Computed values

Task: estimate the PET-MAD-S 1.6 (machine-learned potential) result for a neutral nitrogen interstitial in fluorite-type CoSi2 (Fm-3m) (48-atom cell, from the pure elements).
Answer: formation energy E_f 2.09 eV

Task: estimate the PET-OMat-S+D3(BJ) (machine-learned potential) result for a two-dimensional structure of InGaTe2 (P63mc) (1 layer).
Answer: cleavage energy 0.31 J/m2